First-principles data

According to r²SCAN+rVV10, a surface O atom (bonded to Si, and to W of the adsorbate; 0.3 Å below the adsorbate-free surface's top heavy atom) beside the adsorbed product of the step O-WCl4* + NH3 → O-WCl3(NH2)* + HCl (earlier: WCl5 binds at O-H and loses Cl as HCl) on silanol-terminated SiO2 (α-cristobalite, (101) face) with 4.9 single ≡Si–OH sites per nm² (surface coverage 0.61 nm⁻²) (remark: the product may have lower forms) has a d(O–Si) of 1.64 Å and a substrate–adsorbate bond distance d(O–W) of 1.88 Å.